Simulation summary

Compound & Space group & Case & Theory & Remark & Result \\
\hline
cubic Y2O3 & Ia-3 & N on O's site next to Si on Y's site, charge +1, C1 symmetry, atom: the defect's N, with 1 Si, 3 Y and 8 O as neighbours & DFT (r2SCAN) & - & Einstein wavenumber ν̃_E in the stiffest direction with the remaining atoms held fixed 628 cm-1; Einstein wavenumber along the intermediate principal axis (all other atoms fixed) 337 cm-1; lowest vibrational wavenumber from the single-atom partial Hessian (all other atoms frozen) 306 cm-1 \\
2H-molybdenum disulfide & P6$_{3}$/mmc, no. 194 & substitutional P impurity at the S site complexed with a substitutional N impurity at the S site, 2H polytype, at the measured lattice, charge 0, C3v symmetry, atom: the defect's N, with 3 Mo and 1 P as neighbours & DFT (r2SCAN) & the structure may be metastable in r2SCAN & Einstein wavenumber ν̃_E in the stiffest direction with the remaining atoms held fixed 631 cm-1; Einstein wavenumber along the intermediate principal axis (all other atoms fixed) 625 cm-1; lowest vibrational wavenumber from the single-atom partial Hessian (all other atoms frozen) 476 cm-1 \\
bixbyite In2O3 & Ia-3 & Al on In's site next to Si on In's site, charge +1, C1 symmetry, atom: the defect's Si, with 4 O as neighbours & DFT (r2SCAN) & the structure may be metastable in r2SCAN; the defect has a further local mode, which wasn't calculated & Einstein wavenumber ν̃_E in the stiffest direction with the remaining atoms held fixed 608 cm-1; Einstein wavenumber along the intermediate principal axis (all other atoms fixed) 551 cm-1; lowest vibrational wavenumber from the single-atom partial Hessian (all other atoms frozen) 522 cm-1 \\
wurtzite zinc oxide & - & Li interstitial defect complexed with a substitutional N impurity at the O site, charge 0, Cs symmetry, atom: the defect's Li, with 2 O, 1 N and 6 Zn as neighbours & DFT (r2SCAN) & - & Einstein wavenumber ν̃_E in the stiffest direction with the remaining atoms held fixed 557 cm-1; Einstein wavenumber along the intermediate principal axis (all other atoms fixed) 518 cm-1; lowest vibrational wavenumber from the single-atom partial Hessian (all other atoms frozen) 407 cm-1 \\
HfO2 & Pca21 & Al on Hf's site next to N on O's site, charge +1, at a 3-fold site of O, C1 symmetry, atom: the defect's N, with 1 O, 1 Al and 1 Hf as neighbours & DFT (r2SCAN) & - & Einstein wavenumber ν̃_E in the stiffest direction with the remaining atoms held fixed 678 cm-1; Einstein wavenumber along the intermediate principal axis (all other atoms fixed) 608 cm-1; lowest vibrational wavenumber from the single-atom partial Hessian (all other atoms frozen) 393 cm-1 \\
wurtzite aluminum nitride & - & substitutional Ti impurity at the Al site complexed with a substitutional C impurity at the N site, charge 0, C3v symmetry, atom: the defect's C, with 1 Ti and 3 Al as neighbours & RPBE at r²SCAN's lattice & - & Einstein wavenumber ν̃_E in the stiffest direction with the remaining atoms held fixed 752 cm-1 \\
h-BN & P63/mmc & C on B's site next to Si on B's site, at the measured lattice, charge +1, C1 symmetry, atom: the defect's C, with 3 N as neighbours & DFT-PBEsol & - & Einstein wavenumber ν̃_E in the stiffest direction with the remaining atoms held fixed 1247 cm-1 \\
monoclinic gallium oxide & - & substitutional Fe impurity at the Ga site complexed with a substitutional Be impurity at the Ga site, charge 0, at a 6-fold site of Ga and a 4-fold site of Ga, C1 symmetry, atom: the defect's Be, with 3 O as neighbours & DFT (r2SCAN) & - & Einstein wavenumber ν̃_E in the stiffest direction with the remaining atoms held fixed 797 cm-1; Einstein wavenumber along the intermediate principal axis (all other atoms fixed) 713 cm-1; lowest vibrational wavenumber from the single-atom partial Hessian (all other atoms frozen) 370 cm-1 \\
wurtzite gallium nitride & P6$_{3}$mc, no. 186 & vacancy on the Ga sublattice complexed with a substitutional S impurity at the N site, charge +1, C3v symmetry, atom: the defect's S, with 3 Ga as neighbours & DFT (r2SCAN) & the ground state's spin is unsure & Einstein wavenumber ν̃_E in the stiffest direction with the remaining atoms held fixed 330 cm-1; Einstein wavenumber along the intermediate principal axis (all other atoms fixed) 329 cm-1; lowest vibrational wavenumber from the single-atom partial Hessian (all other atoms frozen) 263 cm-1 \\
corundum (alumina) & - & substitutional Be impurity at the Al site, charge 0, C1 but nearly C3 symmetry, atom: the defect's Be, with 3 O as neighbours & DFT (r2SCAN) & a nearby empty level may soften the modes too much & Einstein wavenumber ν̃_E in the stiffest direction with the remaining atoms held fixed 765 cm-1; Einstein wavenumber along the intermediate principal axis (all other atoms fixed) 731 cm-1; lowest vibrational wavenumber from the single-atom partial Hessian (all other atoms frozen) 381 cm-1 \\
2H-WSe2 & P63/mmc & Cl on Se's site next to interstitial H, 2H polytype, at the measured lattice, charge 0, Cs symmetry, atom: the defect's Cl, with 1 H, 2 W and 2 Se as neighbours & DFT (r2SCAN) & - & Einstein wavenumber ν̃_E in the stiffest direction with the remaining atoms held fixed 270 cm-1; Einstein wavenumber along the intermediate principal axis (all other atoms fixed) 241 cm-1; lowest vibrational wavenumber from the single-atom partial Hessian (all other atoms frozen) 236 cm-1 \\
HfSiO4 & I41/amd & N on O's site next to P on Si's site, charge +1, Cs symmetry, atom: the defect's N, with 1 P, 2 Hf and 4 O as neighbours & DFT (r2SCAN) & - & Einstein wavenumber ν̃_E in the stiffest direction with the remaining atoms held fixed 922 cm-1; Einstein wavenumber along the intermediate principal axis (all other atoms fixed) 476 cm-1; lowest vibrational wavenumber from the single-atom partial Hessian (all other atoms frozen) 373 cm-1 \\
wurtzite beryllium oxide & P6$_{3}$mc, no. 186 & H interstitial defect complexed with a vacancy on the O sublattice, charge -1, Cs symmetry, atom: the defect's H, with 3 Be as neighbours & DFT (r2SCAN) & - & Einstein wavenumber ν̃_E in the stiffest direction with the remaining atoms held fixed 2347 cm-1; Einstein wavenumber along the intermediate principal axis (all other atoms fixed) 1638 cm-1; lowest vibrational wavenumber from the single-atom partial Hessian (all other atoms frozen) 1442 cm-1 \\
zinc blende gallium arsenide & F$\bar{4}$3m, no. 216 & substitutional O impurity at the As site complexed with a substitutional Mg impurity at the Ga site, charge 0, Cs symmetry, atom: the defect's Mg, with 1 O and 3 As as neighbours & DFT (r2SCAN) & - & Einstein wavenumber ν̃_E in the stiffest direction with the remaining atoms held fixed 324 cm-1; Einstein wavenumber along the intermediate principal axis (all other atoms fixed) 253 cm-1; lowest vibrational wavenumber from the single-atom partial Hessian (all other atoms frozen) 243 cm-1 \\
4H-silicon carbide & - & substitutional S impurity at the C site complexed with a substitutional B impurity at the Si site, 4H polytype, charge +1, Cs symmetry, atom: the defect's B, with 3 C and 1 S as neighbours & PBEsol at r²SCAN's lattice & - & Einstein wavenumber ν̃_E in the stiffest direction with the remaining atoms held fixed 702 cm-1 \\
cubic Sc2O3 & Ia-3 & Mg on Sc's site next to N on O's site, charge +1, C1 symmetry, atom: the defect's Mg, with 5 O and 1 N as neighbours & DFT (r2SCAN) & - & Einstein wavenumber ν̃_E in the stiffest direction with the remaining atoms held fixed 393 cm-1; Einstein wavenumber along the intermediate principal axis (all other atoms fixed) 368 cm-1; lowest vibrational wavenumber from the single-atom partial Hessian (all other atoms frozen) 302 cm-1 \\